Computed values

| formula | symmetry | system | theory | remark | surface energy σ [J/m²] |
|---|---|---|---|---|---|
| Ni5Cu | P4/mmm | (101) surface, 9.6 Å film | DFT-LDA | doubtful: it includes the strain energy of another functional's geometry | 2.7 |
| intermetallic BaMgGaSn2 | I-4m2, tetragonal | (100) slab, film thickness 9.4 Å | MS0 | doubtful: it includes the strain energy of another functional's geometry | 0.6 |